Simulation summary

| formula | space group | method | vacuum work function [eV] |
|---|---|---|---|
| Zr5BSb3(0001) surface | P6_3/mcm, #193 | r²SCAN | 3.25 |